DFT results

1. monoclinic CuLiGeS$_{3}$ in P2$_{1}$/m: r2SCAN+rVV10 shifted to the HSE06 gap refractive index at 589 nm (along b) 2.56, refractive index at 589 nm (at 32° from a) 2.58, refractive index at 589 nm (at 37° from c) 2.99
2. orthorhombic ZrRhLiO$_{4}$ in Imma: DFT (r2SCAN) energy of formation -2.35 eV per atom
3. Ir2CuB2 in I4/mmm: DFT (r2SCAN) plasma frequency 4.28 eV, rms Fermi velocity 5.04 ×10⁵ m/s, resistivity times mean free path 14.9 ×10⁻¹⁶ Ω m², lowest plasma frequency 1.35 eV, highest plasma frequency 5.16 eV, resistivity times mean free path along best axis 10.4 ×10⁻¹⁶ Ω m²
4. PdCu2Au in Fm-3m: DFT (r2SCAN) permittivity at 633 nm (ε1) -9.8, permittivity at 633 nm (ε2) 15
5. rhombohedral BaTlI$_{3}$ in R$\bar{3}$: r2SCAN+rVV10 mean Bader charge (Tl) 0.63 e, mean Bader charge (Ba) 1.51 e, mean Bader charge (I) -0.71 e
6. tetragonal AlCu$_{4}$Ca$_{2}$Ge$_{3}$ in P$\bar{4}$m2: DFT (r2SCAN) interband ε2 (3 eV) 9.5, interband ε2 (5 eV) 7.1
7. trigonal NiPb$_{2}$Rb$_{3}$F$_{9}$ in P$\bar{3}$m1: hybrid DFT (HSE06) calculated band gap 5.12 eV
8. Ni6RhZn in Fmmm: DFT (r2SCAN) colour CIELAB (L*) 85, colour CIELAB (a*) 1, colour CIELAB (b*) 2, colour CIELAB (C*) 2